DFT results

[PBEsol ΔSCF on r2SCAN+rVV10 geometries] pristine Mo(110), N atom (bonded to 2 C and Zr, and to Mo of the surface; one of 3 alike) of intact adsorbed Zr(NMe2)4, coverage 0.89 per nm² (remark: its lab check passed, but had no case like this): core-level N 1s binding energy (from the Fermi level, calibrated to one measured line) = 398.78 eV